Simulation summary

Compound  Space group  Theory  Shear modulus G [GPa]  Tensile modulus [GPa]  experiment
Y4CoIr3Al4  Pm  r²SCAN  42  113  -
Y7NbSn16  P-1  r²SCAN  41  102  -
TaNiPd  P4/nmm, No. 129  r²SCAN  70  191  -
TiTa4N5  P63/mmc, No. 194  r²SCAN  246  598  -
Ta4HgBi2  I4/mmm, No. 139  r²SCAN  27  68  -
In2AlAs3  C2221, No. 20  r2SCAN+rVV10  33  85  -
fcc platinum  -  LDA  67  186  shear modulus 61 GPa (polycrystal, 291 K, pure, cast), Young's modulus 168 GPa (fcc)
Na2TaW5N8  P3m1, No. 156  r²SCAN  154  383  -
Y6AgBi2  P-62m, No. 189  r²SCAN  32  81  -
Mg(OH)F (magnesium hydroxyfluoride)  Pnma, No. 62  r²SCAN  50  122  -
PdPtSe2  P42/m  r²SCAN  31  85  -
HfTi2C2As  P63/mmc, No. 194  r²SCAN  133  326  -
ZrP2 (zirconium diphosphide)  C2/m, No. 12  r²SCAN  65  161  -
TlRhO2(OH)2  Pm, No. 6  r2SCAN+rVV10  34  91  -
Li6BaCa3P2N8  P-3m1, No. 164  r²SCAN  63  148  -
Li2MgAl2S5  P21, No. 4  r²SCAN  23  61  -